Crystal, Symmetry, System, Method, Average volume per atom [A^3/atom]
ordered Si0.5Ge0.125Sn0.375, P2, +1.2% uniaxial strain along [001], DFT (PBEsol), 25.4